DFT results

r2SCAN gives a neutral Al-on-P antisite (next to 4 Al) in In2Al3P2As3 (Cm) (30-atom cell) an average outward movement of the atoms coordinating the defect site of 0.141 Å and a largest host-atom relaxation distance of 0.230 Å.
r2SCAN gives Va_Rh^× in RhPt2Zn4 intermetallic (I4/mmm) (28-site supercell) an average outward movement of the atoms coordinating the defect site of -0.017 Å and a largest host-atom relaxation distance of 0.059 Å.
r2SCAN predicts that a neutral Sr vacancy in SrAg2InGa (Imm2) (25-atom cell) has an average outward movement of the atoms coordinating the defect site of -0.019 Å and a largest host-atom relaxation distance of 0.111 Å.
r2SCAN predicts that Va_O^× in LaCu2O4 (lanthanum copper oxide) (I4_1/a) (28-site supercell) has an average outward movement of the atoms coordinating the defect site of 0.001 Å and a largest host-atom relaxation distance of 0.228 Å.